Simulation summary

interstitial H in non-crystalline In₂O₃, number of atoms: 180, sample index: 1; HISS + transition-state theory with r2SCAN prefactors (remark: a learned potential made the glass; the activation energy is too high, to judge by measurements); log10 of the defect diffusion coefficient in cm²/s for charge state +1 at 100 °C -16.8; log10 of the defect diffusion coefficient in cm²/s for charge state +1 at 200 °C -13.8; log10 of the defect diffusion coefficient in cm²/s for charge state +1 at 300 °C -11.8; log10 of the defect diffusion coefficient in cm²/s for charge state +1 at 400 °C -10.4
polycrystalline θ-CuAl2 interconnect line with no liner, AR = 2 (depth/width), T = 295 K, fully diffuse walls (p = 0), grain size equal to line width; r2SCAN + a Boltzmann-Landauer line model (remark: not checked against measurements; some of the line model's inputs missed their lab checks); resistivity from phonon scattering 5.43 μΩ cm; resistivity added by wall scattering (10 nm wide trench) 5.84 μΩ cm; resistivity added by wall scattering (20 nm wide trench) 2.85 μΩ cm
triclinic Ge₄Se₃S in P1̄, point defect Zr_Ge, ordered alloy, Wyckoff position 2i with 1 S and 2 Se neighbors at an average distance of 2.53 Å; r2SCAN+rVV10; r_min(Zr–S), charge state q = +2 2.58 angstrom; distance of the Zr atom from the lattice site, charge +2 0.47 angstrom; r_min(Zr–S), charge state q = +1 2.60 angstrom; distance of the Zr atom from the lattice site, charge +1 0.43 angstrom; r_min(Zr–S), charge state q = 0 2.58 angstrom; distance of the Zr atom from the lattice site, charge 0 0.47 angstrom
lutetium-doped wurtzite GaN (16.7% of cation sites), (0001) film, in-plane biaxial strain +3%, a single quasi-random Ga₄₀Lu₈N₄₈ configuration; r2SCAN+rVV10; unit-cell volume per cation site 25.01 Å³; lattice constant ratio (c/a) 1.518; mean wurtzite internal parameter u 0.3919; half the trace of the in-plane stress tensor (tensile positive) 9.5 GPa
aqueous B(OH)₂-OB(OH)₂ + H₃PO₄ reaction (B–O cleavage, B₂O₃ cluster model), 3 extra explicit H2O, [etchant] = 1 M, associative pathway; PBE0-D3(BJ)/SMD//B3LYP-D4 (remark: this method missed its lab check; the change with temperature is unreliable); log10 of the per-bond transition state theory rate in s⁻¹ at 80 °C in 1 M etchant 4.4; log10 of the per-bond transition state theory rate in s⁻¹ at 160 °C in 1 M etchant 4.0
elementary step Pt(PF₃)₄* → Pt(PF₃)₃* + PF₃* on Si-terminated PtSi(011) (b < a < c setting); optB88-vdW//rev-vdW-DF2 (remark: this method puts whole depositions too far uphill); reaction energy E_rxn, non-interacting separate adsorbates -0.74 eV
gaseous NbF5(OH2), name: aquapentafluoroniobium; ωB97M-V//ωB97X-D3(BJ); Nb 4d weight in the excess-electron MO of the relaxed anion 70 %; F 2p weight in the excess-electron MO of the relaxed anion 19 %; share of the attached electron's orbital in the relaxed anion not accounted for by the isolated atoms' occupied shells 10 %; RMS orbital radius of the additional electron in the relaxed negative ion 1.3 angstrom
gaseous (2,4-dimethylpentadienyl)(ethylcyclopentadienyl)ruthenium (Ru(EtCp)(dmpd)), C atom (bonded to 2 H and 2 C), isolated molecule; HSE06 ΔSCF on r2SCAN+rVV10 geometries (remark: its lab check passed, but lacked some of these elements); C 1s core-electron binding energy (CEBE) relative to vacuum after calibration to a single measured line 290.52 eV; carbon 1s core-electron binding energy shift (ΔCEBE) from C bonded to 4 H in gaseous CH₄ -0.32 eV
amorphous InGaZnO₄ generated with a cooling rate of 270 K/ps, O atom (of a hydroxyl; neighbours Ga at 1.87 Å (which has 4 O), In at 2.14 Å (6 O); H at 1.022 Å; 1.02 Å from the defect) at interstitial H (charge +1; as a hydroxyl; nearest metals Ga at 2.3 Å, Zn at 2.5 Å, Zn at 2.7 Å, In at 2.8 Å and In at 3.5 Å); LAK on r2SCAN geometries (remark: such values missed their lab check; a learned potential made the glass; includes a lasting rearrangement of the glass); ¹⁷O NMR quadrupolar coupling parameter C_Q 6.24 MHz; η (EFG) 0.32
Ru(0001)-(2×2) with 0.25 ML of O in hcp sites, C atom (bonded to 2 H and 2 C; one of 2 alike) of intact adsorbed trimethyl(pyrrolidino)silane, θ = 0.99 nm⁻²; PBEsol ΔSCF on r2SCAN+rVV10 geometries (remark: its lab check passed, but had no case like this); C 1s XPS peak position on a Fermi-referenced binding-energy scale calibrated with one measured line 284.59 eV
SiH3(NMe2) adsorbed on hydroxylated monoclinic HfO2(-111), with 2.3 terminal OH and 2.3 bridging OH per nm², molecular adsorption, coverage 0.76 nm⁻²; r2SCAN+rVV10; distortion energy of the surface on adsorption 1.38 eV; distortion energy of the adsorbate, E_dist,ads 2.59 eV; interaction term of the adsorption energy, with adsorbate and surface in their deformed geometries -5.50 eV; nonlocal dispersion component of E_ads -0.55 eV
V_O defect in the interface region of a-SiO₂ on a-InGaZnO₄, layer: amorphous InGaZnO₄, distance from interface 2: 3.1 Å, bonded atoms: 1 Ga + 1 In + 1 Zn; r2SCAN meta-GGA (remark: one site in one model; not converged with the cell's size; a lower structure may be missing; the same calculation in HSE06 missed its lab check); U_eff = E(q+1) + E(q−1) − 2E(q) at q = +1 -0.07 eV
elementary step SiHF* → SiF* + H* on the Ni-terminated (100) surface of δ-Ni₂Si (axes b < a < c); optB88-vdW//rev-vdW-DF2 (remark: the same calculation in rev-vdW-DF2 missed its lab check); activation energy from the adsorbed reactant 0.27 eV
α-cristobalite SiO2(101) with 4.9 single silanols per nm², O atom (in a molecule with no bond to the surface; bonded to C and Si; accepting an H bond from O; one of 3 alike) of intact adsorbed SiPh(OMe)3, coverage 0.61 per nm²; PBEsol ΔSCF on r2SCAN+rVV10 geometries (remark: not checked against measurements); core-level O 1s binding-energy shift (relative to O bonded to C and Si in gaseous SiPh(OMe)3) 0.73 eV
clean molybdenum (110) surface, ordered monolayer of the phosphonic acid C10H6F17O3P (R-PO(OH)2 → RPO3H* + ½ H2, R = 1H,1H,2H,2H-perfluorodecyl), 3.58 molecules/nm², 1 per cell; rev-vdW-DF2 (remark: not checked against measurements); monolayer formation energy per molecule from the uncoated substrate and the vapor (negative values favorable) -3.36 eV; SAM formation energy per area vs the unfunctionalized surface and gas-phase precursor (favorable when negative) -12.0 eV/nm²; work function Φ of the uncoated substrate 4.86 eV
gas-phase dissociative ionization e⁻ + SnMeI2 → SnI2⁺ (rearranged) + CH3 + 2 e⁻; ωB97M-V//ωB97X-D3(BJ) (remark: not checked against measurements); thermochemical reaction threshold ΔE(0 K) 9.88 eV
interstitial molecular N₂ in amorphous indium zinc oxide (In:Zn = 1:2), site-averaged next to voids, Fermi level at Ec, reference state: gaseous N₂; r2SCAN meta-GGA (remark: a learned potential made the glass; not checked against measurements; without dispersion); formation energy at charge 0 1.28 eV
gamma-TiAl in P4/mmm, (110) single crystal, in-plane transport perpendicular to [11̄0], fully diffuse surface scattering (p = 0); r2SCAN + a Boltzmann size-effect model (remark: not checked against measurements; its bulk resistivity comes from a calculation that missed its lab check); resistivity of a 5 nm wide square wire at 295 K 43.9 micro-ohm cm; resistivity of a 10 nm wide square wire at 295 K 34.0 micro-ohm cm; resistivity of a 20 nm wide square wire at 295 K 28.9 micro-ohm cm
lanthanum-doped HfO₂/SiO₂ on (001) silicon, O atom (bonded to 2 Si at 1.64 to 1.70 Å with an angle of 128°; 3.2 Å from the defect's centre; 1.4 Å into the amorphous SiO2 from the Si/SiO2 interface at the channel's upper face) at a Si dangling bond (backed by three Si) (charge -1; 0.4 Å into the Si from the Si/SiO2 interface at the channel's upper face) in a stack; PBEsol ΔSCF on HSE06 geometries (remark: atoms' shifts narrowly missed their lab check; one small model of the interface); O 1s BE shift vs. the mean BE inside defect-free a-SiO₂ on the channel's top surface -1.24 eV; initial-state part of the O 1s shift (relative to the mean line inside the amorphous SiO2 on the channel's upper face without the defect) -0.38 eV; final-state (screening) part of the O 1s shift (relative to the mean line inside the amorphous SiO2 on the channel's upper face without the defect) -0.86 eV
the gas-phase dissociative electron attachment e⁻ + ScCl3(CO) → ScCl3⁻ + CO; r2SCAN-D4//ωB97X-D3(BJ) (remark: not checked against measurements); thermochemical reaction threshold ΔE(0 K) -1.13 eV
free-standing wurtzite (P6_3mc) ZnO(0001) slab with 6 cation layers, 2×2 supercell, 2 F⁻ adsorbed on the positive surface and as many H⁺ on the negative surface per 36 Å² cell; r2SCAN+rVV10 (remark: not checked against measurements); normalised mid-film polar displacement δ/δ_bulk along the bulk displacement direction 103 %; magnitude of the in-plane cation–anion polar displacement at the film center 0.002 angstrom; polar cation shift u⊥ w.r.t. anions (film center, toward the + face) 0.641 angstrom
amorphous oxide of Ga and Zn in the atomic ratio 5:1, H atom (of a hydroxyl; nearest O at 0.969 and 2.30 Å; its O has Zn at 1.95 Å (which has 5 O), Ga at 1.96 Å (5 O)) at interstitial H (charge -1; as a hydroxyl; nearest metals Zn at 2.4 Å, Ga at 2.4 Å, Ga at 2.9 Å, Ga at 3.1 Å and Ga at 3.6 Å); r2SCAN meta-GGA (remark: such values missed their lab check, which had only other elements; a learned potential made the glass; metals trap two of the electrons, and in HSE06 such forms are almost never as stable as charge +1; includes a lasting rearrangement of the glass); C_Q(²H) 0.286 MHz; η (EFG) 0.09
cubic InAs in F4̄3m, point defect Cuᵢ, q = +1, without phonon-carrier scattering; HSE06 (partly with r2SCAN force constants) + T-matrix and Boltzmann transport (remark: the same calculation in r2SCAN missed its lab check on dopants that give free carriers; the defect's scattering is probably a little low; rough, as an atom is too loosely held to be harmonic); phononic thermal conductivity at 300 K with 1 × 10¹⁷ defects per cubic centimeter 27.2 W/m·K; lattice component of the thermal conductivity at 300 K with 1 × 10¹⁸ defects per cm³ 27.0 W/m·K; phonon contribution to the thermal conductivity at 300 K with 1 × 10¹⁹ defects per cm³ 25.0 W/m·K; κL at 300 K with 1 × 10²⁰ defects/cm³ 16.9 W/m·K; κL at 300 K with 1 × 10²¹ defects/cm³ 7.14 W/m·K
amorphous oxide with a metal composition of In:Ga:Zn = 5:1:3, Zn atom (bonded to 4 O; to 5 O without the defect; 2.54 Å from the defect) at an O vacancy holding one H (charge +1; as H on metal; the missing O was bonded to 2 In, 1 Ga and 1 Zn; nearest metals In at 2.0 Å, In at 2.2 Å, Zn at 2.5 Å, Ga at 2.8 Å and Zn at 3.6 Å); HSE06 on r2SCAN geometries (remark: such values missed their lab check; a learned potential made the glass; the structure isn't a minimum in HSE06); C_Q(⁶⁷Zn) -21.1 MHz
surface reaction cyclo[CCCH₂CH₂CCCH₂CH](ads) → cyclo[CCCH₂CHCCCHCH₂](ads) + H(ads) on Ir(211); RPBE//rev-vdW-DF2; activation energy from the adsorbed reactant 0.91 eV
H/W(110) with 28.3 H atoms nm⁻² adsorbed on the originally clean surface, removal of one surface atom as WH(g), 0.85 nm^2 surface supercell; rev-vdW-DF2//r2SCAN+rVV10 (remark: not checked against measurements; an upper bound); removal energy at the easiest site found, with any ligands taken from the surface 8.12 eV
H-terminated Si(111) with one H per top-layer Si atom, etch step (*Si)GeH2Cl → *SiCl + GeH2(g) (GeH2 leaving), 1.15 nm^2 surface supercell; r2SCAN+rVV10; new Si–Cl bond length in the product 2.09 angstrom
clean Ge(001)-2×1, reaction Ga (adatom) + Ge (top layer) → Ga (top layer) + Ge (adatom) (incorporation of an adatom), 2.56 nm² cell; rev-vdW-DF2//r2SCAN+rVV10 (remark: not checked against measurements); reaction energy for incorporation (negative = exothermic) 0.07 eV
parallel bilayer of MgCl2 on H-MoTe2 sliding from AbA BcA to AbA CaB stacking, stacking listed bottom to top, anions in uppercase, layers strained to a common in-plane lattice constant; rev-vdW-DF2 (remark: not checked against measurements); lattice constant 3.558 angstrom; change in the electrostatic potential jump, upper minus lower vacuum 0.5 mV; switchable vertical polarization in 2D (half the absolute difference in areal dipole density between the two states) 0.002 pC/m
m-phase HfO₂ (P21/c) with a titanium content of 12.5% of all cations, in-plane lattice fixed to the polar phase's (001) plane at 0% biaxial strain, most stable orientation of this phase, one Hf₂₈Ti₄O₆₄ special quasirandom structure; r2SCAN+rVV10 (remark: not checked against measurements); short lattice constant of the pseudocubic cell 4.978 angstrom; bpc (apc ≤ bpc ≤ cpc) 5.212 angstrom; max(apc, bpc, cpc) 5.212 angstrom
ZnO (hexagonal, P63mc) with 6.25% Sc occupancy on the Zn site (2.6×10²¹ cm⁻³), periodically doped with neutral impurities, r2SCAN cell parameters from before doping, excluding SOC; r2SCAN meta-GGA (remark: the same calculation in HSE06 missed its lab check); calculated doping-induced change in the separation of the host-like conduction and valence band edges 0.037 eV
gas-phase reaction SiMe3Cl + HF → SiMe2FCl + CH4; transition-state theory on PBE0-D3(BJ) (remark: not checked against measurements; the barrier from the reactants' complex may be much higher); log10 of the pseudo-first-order rate constant in s⁻¹ at 100 Pa of co-reactant and 200 °C -11.6; log10 of the pseudo-first-order rate constant in s⁻¹ at 100 Pa of co-reactant and 300 °C -9.1; log10 of the pseudo-first-order rate constant in s⁻¹ at 100 Pa of co-reactant and 400 °C -7.4